First-principles data

aqueous cleavage of the Hf-O bond of Hf(OH)3-OZr(OH)3 (a cluster model of doped or mixed HfO2) by HF2⁻, 3 additional explicit waters, etchant concentration 1 mol/L, via initial coordination of the entering group to the metal / LC-ωPBE-D3(BJ)/SMD//B3LYP-D4 (remark: this method missed its lab check; the metal has fewer neighbors than in many solids, so may react far more easily than its film; the metal may hold too few waters; ωB97M-V's barriers on metals are below measured ones; forms with a further bridge, which can be much lower, were left out) / maximum Gibbs energy rise from the reactants or any minimum to a later transition state at 25 °C 56.9 kJ mol⁻¹ / log₁₀(k_TST/s⁻¹) per bond (25 °C, [etchant] = 1 M) 2.8
monoclinic Al8Mo3 (C2/m, No. 12) / DFT-r2SCAN (remark: not checked against measurements; it has a gap in HSE06, so may be no metal) / ballistic conductance per unit area across the (111) plane 0.0145 ×10¹⁵ S/m² / average Sharvin conductance per unit area over all plane orientations 0.0166 ×10¹⁵ S/m²
a free-standing (100) film of 6 cation layers cut from antipolar orthorhombic (Pbca) HfO2, indexed on a 10.0 × 5.2 × 5.0 Å cell, 2×1 cell, bare / r2SCAN+rVV10 (remark: not checked against measurements) / average Bader charge on the cations of cation plane 1, counting inwards from the surface (mean of the two sides) 2.57 e / average Bader charge on the cations of cation plane 2, counting inwards from the surface (mean of the two sides) 2.65 e / average Bader charge on the cations of cation plane 3, counting inwards from the surface (mean of the two sides) 2.66 e
Br-atom loss on electron ionization of gaseous MoBr4 (products: MoBr3⁺ + Br + 2 e⁻) / ωB97M-V//ωB97X-D3(BJ) (remark: not checked against measurements) / thermodynamic threshold (T = 0 K) 11.48 eV
monoclinic In9Ni13 (C2/m, No. 12), crystal structure from r²SCAN, cell edges b, c, a in order of increasing length / HSE06 + Boltzmann transport with a constant mean free path (remark: the same calculation in r2SCAN missed its lab check) / apparent Hall density at T = 295 K based on the magnitude of the average R_H 3.87 ×10²² cm⁻³ / Hall mobility μ_H at 295 K per nanometer of mean free path 0.974 cm2/V·s
wurtzite AlN with Sc on 50% of the cation sites, with the dopants confined to every second basal plane, stress-free, Al24Sc24N48 cell, single domain / r2SCAN+rVV10 / e31 -0.58 C/m² / e15 -0.31 C/m² / e31,f -1.87 C/m²
peroxide-type STH defect (q = +2) in a-InGaZnO (In/Ga/Zn = 10/1/1), localized within a few Å of an O site at the valence band maximum, originally coordinated by three In at 2.04, 2.06 and 2.11 Å / DFT-HSE06 (remark: a learned potential made the glass; not checked against measurements, and a related check on crystals missed; one site in one model) / (2+/0) CTL below the CBM 1.05 eV / (2+/0) CTL above the VBM 0.98 eV
TaCl5 + N2H4 → Ta(NH2NH)Cl4 + HCl (gas-phase protonolysis) / PW6B95-D3(BJ)//ωB97X-D3(BJ) (remark: the same calculation in ωB97M-V missed its lab check on activation energies) / 298 K enthalpy of the transition structure for elementary step 2 of 2 on the singlet PES relative to infinitely separated reactants -26.1 kJ mol⁻¹
two-atom system of uncharged Co and As in free space, lowest-lying state found, measured from the free-atom dissociation limit / scalar-relativistic LDA (remark: not checked against measurements) / two-body interaction energy at 0.25 Å separation 9222.5 eV / two-body interaction energy at 0.3 Å separation 6028.6 eV / two-body interaction energy at 0.35 Å separation 4087.3 eV / two-body interaction energy at 0.4 Å separation 2755.2 eV / two-body interaction energy at 0.45 Å separation 1919.0 eV / two-body interaction energy at 0.5 Å separation 1383.0 eV
layered hexagonal GaN doped with 8.33 cat% Nd, held flat, unstressed, disorder represented by a single Ga44Nd4N48 quasirandom cell / r2SCAN+rVV10 / V per cation 23.53 Å³ / ratio of the c to the a lattice parameter 1.416
cubic Pt (Fm-3m, No. 225), self-supporting film (orientation (111), thickness 1.81 nm), 8 atomic layers thick, [10-1] transport direction, T = 300 K / DFT-PBEsol (remark: not checked against measurements) / conductance per unit width in the ballistic limit 43.8 G₀/nm / specific ballistic conductance G_b/A 1.87 ×10¹⁵ S/m² / ballistic conductance per area normalized to the bulk value 0.877 / fraction of bulk conductivity at the same constant scattering time 0.699
4H-CSi (P6_3mc, No. 186), Ba substitutional on Si (BaSi), polytype 4H, cubic (k) Si site, charge state -2, direction-averaged, carrier scattering of phonons omitted / HSE06 (partly with r2SCAN force constants) + T-matrix and Boltzmann transport (remark: the same calculation in r2SCAN missed its lab check on dopants that give free carriers; the defect's scattering is probably a little low; from a small supercell, whose images affect the defect strongly) / phononic thermal conductivity at 300 K with 1 × 10¹⁷ defects per cubic centimeter 467 W/(m·K) / 300 K lattice thermal conductivity at a defect density of 1E18 cm-3 438 W/(m·K) / lattice thermal conductivity κ_l (300 K, 1e19 defects/cm³) 316 W/(m·K) / lattice thermal conductivity (LTC) with 1 × 10^20 defects/cm^3 at T = 300 K 128 W/(m·K)
surface reaction Al(CH3)F2_ads → Al(CH3)F_ads + F_ads on NiAl(110), Al/Ni termination / optB88-vdW//rev-vdW-DF2 (remark: the same calculation in rev-vdW-DF2 missed its lab check; the top lies below the separated reactants or products) / activation barrier relative to the adsorbed reactant 0.71 eV / E_a,app (from the gas-phase reactant) -1.09 eV
gas-phase reaction InH2(NiPr2) → InH2 + NiPr2 / CCSD(T)//PBE0-D3(BJ) (remark: not checked against measurements) / BDE at 298 K 271.1 kJ mol⁻¹
wurtzite AlN with Zn on 16.7% of the cation sites and Si on 16.7% of the cation sites, stress-free, one quasi-random Al32Zn8Si8N48 cell / DFT-PBEsol / v_L along c at constant D 10.02 km s⁻¹
gas-phase reaction AlF3 + H2O → AlF2(OH) + HF / r2SCAN-D4//PBE0-D3(BJ) (remark: not checked against measurements) / ΔrH(298 K) 39.1 kJ mol⁻¹
amorphous phase of InGaZnO4 (270 K/ps quench), Zn atom (bonded to 4 O; 3.29 Å from the defect) at interstitial H (charge -1; as H on metal; nearest metals In at 1.8 Å, Zn at 2.1 Å, In at 2.8 Å, Ga at 3.1 Å and Zn at 3.3 Å) / LAK on r2SCAN geometries (remark: such values missed their lab check; a learned potential made the glass; usually not the lowest form at this charge; includes a lasting rearrangement of the glass) / ⁶⁷Zn quadrupolar coupling constant C_Q 25.2 MHz
O(2×1)/Mo(110) with threefold-hollow adsorption at θ_O = 0.5, F atom (bonded to C; one of 3 alike) of intact adsorbed hexafluorobutadiene, adsorbate coverage of 0.89 per nm² / PBEsol ΔSCF on r2SCAN+rVV10 geometries (remark: not checked against measurements; a bond of the surface opens) / F 1s binding energy plus the adsorbate-free surface's work function, minus the 1s binding energy of F bonded to C in gaseous C4F6 at 1.31 Å from its heavy neighbor -3.61 eV
Σ17 (410)/[001] symmetric tilt GB in B1-TiC / DFT-PBEsol (remark: not checked against measurements) / work of separation 2.25 J/m2
gaseous MoCp(CO)2, name: dicarbonyl(cyclopentadienyl)molybdenum / ωB97X-D3(BJ) / zero-point energy 2.769 eV
amorphous ternary oxide containing indium and zinc in a mole ratio of 1 to 1, O atom (neighbours Zn at 2.05 Å (which has 4 O), Zn at 2.07 Å (4 O), In at 2.26 Å (6 O), In at 2.37 Å (6 O); 3.35 Å from the defect) at an O vacancy holding one H (charge -1; as H on metal; the missing O was bonded to 4 In; nearest metals In at 1.9 Å, In at 2.1 Å, In at 2.3 Å, In at 2.6 Å and Zn at 3.1 Å) / LAK on r2SCAN geometries (remark: such values missed their lab check; a learned potential made the glass; it may ionize in a larger cell; metals trap two of the electrons, and in HSE06 such forms are almost never as stable as charge +1) / C_Q(¹⁷O) 2.83 MHz / η (EFG) 0.64
ZrO2:Gd (Pca2₁, 6.25% cation-site substitution, 1.56% of O sites vacant for charge balance), film orientation (111), biaxial strain +2%, one Zr30Gd2O63 SQS, switching path: uniform, via Pbcm, oxygen through the cation planes / DFT (LDA) (remark: not checked against measurements) / polarisation switching barrier 161.8 meV per formula unit / end-point energy difference of the switching path (final minus initial) at fixed dopant arrangement -0.4 meV per formula unit / spontaneous polarization P_s (half the switched charge along c) 72.9 μC cm⁻²
gas-phase dissociative ionization e⁻ + SbMe3 → SbMe2 + CH3⁺ + 2 e⁻ / PBE0-D3(BJ)//ωB97X-D3(BJ) (remark: not checked against measurements) / thermodynamic threshold (T = 0 K) 12.45 eV
wurtzite GaN (P6_3mc, No. 186), As–O defect pair (AsN–ON), charge +1, atom: O with 4 Ga at 2.00 to 2.03 Å, part of the defect / PBEsol ΔSCF on r2SCAN geometries (remark: such values missed their lab check) / O 1s core-level binding energy shift relative to substitutional O on the N site in charge state +1 -0.08 eV
Al(N(CH3)2)2Cl adsorbed on Al/Sc-terminated Al3Sc(111) / optB88-vdW//rev-vdW-DF2 (remark: the same calculation in rev-vdW-DF2 missed its lab check on binding energies) / ΔG of adsorption at 200 °C and a pressure of 10 Pa, harmonic adsorbate model -0.69 eV / ΔG of adsorption at 300 °C and a pressure of 10 Pa, harmonic adsorbate model -0.38 eV / ΔG of adsorption at 400 °C and a pressure of 10 Pa, harmonic adsorbate model -0.07 eV
amorphous SiO2 surface with an OH density of 4.1 nm⁻², reaction WF6 → WF5* + F* at a full inhibitor layer of acetic acid (bound by AcOH + OH* → C2H3O2* + H2O; 3.4 per nm²), 1.45 nm² supercell / optB88-vdW//r2SCAN+rVV10 (remark: not checked against measurements; one patch of a glass that a learned potential made; other bonds change too; the slab has a lower form) / reaction energy to the adsorbed products, relative to the separated reactants -0.22 eV
bare C54-TiSi2(001) slab, MoO2Cl2 adsorbed on a full inhibitor layer of (dimethylamino)trimethylsilane (bound by SiMe3(NMe2) → SiC3H9* + C2H6N*; 1.3 per nm²), 1.57 nm² supercell / r2SCAN+rVV10 (remark: not checked against measurements; the slab has a lower form) / non-dissociative adsorption energy (negative if bound) -4.90 eV
cubic InLi2Mg (Fm-3m, No. 225), monocrystalline with (111) top facet, current flow along [10-1], zero surface specularity / r2SCAN + a Boltzmann size-effect model (remark: not checked against measurements; its bulk resistivity comes from a calculation that missed its lab check) / 295 K resistivity of a square nanowire, 5 nm × 5 nm cross-section 33.6 μΩ cm / 295 K resistivity of a square nanowire, 10 nm × 10 nm cross-section 21.0 μΩ cm / 295 K resistivity of a square nanowire, 20 nm × 20 nm cross-section 14.7 μΩ cm
amorphous In-Ga-Zn-O (In:Ga:Zn = 2:2:1), Zn atom (bonded to 4 O; 3.35 Å from the defect) at interstitial H (charge +1; as a hydroxyl; nearest metals Zn at 2.5 Å, Zn at 2.6 Å, Ga at 2.7 Å, In at 2.7 Å and In at 2.9 Å) / LAK on r2SCAN geometries (remark: such values missed their lab check; a learned potential made the glass) / ⁶⁷Zn quadrupolar coupling constant C_Q -19.7 MHz
tetragonal O4SnZn2 (P4_122, No. 91), H substitutional on O (HO), occupying Wyckoff position 8d, a site with 3 Zn and 1 Sn contacts averaging 2.04 Å / DD-RSH-CAM + a hydrogenic model with r2SCAN's band mass (remark: the host's gap may be too wide; this method missed its lab check) / (+/0) CTL above the VBM 4.75 eV / (+/0) CTL below the CBM 0.03 eV
(Mg, Ta)-codoped w-AlN with Mg on 4.17% and Ta on 2.08% of cation sites, unstressed, disorder represented by a single Al45Mg2TaN48 quasirandom cell / DFT-PBEsol (remark: the same calculation in r2SCAN+rVV10 missed its lab check) / optical dielectric constant normal to the c-axis 4.66 / optical dielectric constant along the c-axis 4.93
beta-Ga2O3, interstitial O (O_i), most stable configuration of each charge state / DFT-r2SCAN (remark: the supercell may bias an open shell's anisotropy; not checked against measurements) / lowest principal value of the elastic dipole tensor for q = +1, E_F = E_VBM (positive = expansive) 7.0 eV / middle eigenvalue of the elastic dipole tensor, charge state +1, E_F at the valence band maximum (positive for lattice expansion) 9.7 eV / maximum principal elastic dipole, charge +1, E_F − E_VBM = 0 (positive for expansion) 14.6 eV